| crystal | space group | functional | result |
|---|---|---|---|
| La$_{4}$Ir$_{2}$I$_{3}$ (0001) surface | P-3m1 | r2SCAN+rVV10 | WF 5.0 eV |
| Sc$_{4}$FeAl$_{3}$ | Im-3m | DFT-r2SCAN | largest atomic magnetic moment 2.23 μB; saturation magnetization 0.04 T; magnitude of the spin polarization at the Fermi level 50 %; energy gain of the FM state over the most stable alternative spin configuration 22 meV per magnetic atom |